Calculated properties

SrZn$_{2}$AlSi in I4mm, No. 107, neutral vacant Al site (VAl), supercell size: 25 atoms by r2SCAN+SOC → density of states within about 0.4 eV of the Fermi level 0.309 states/eV per atom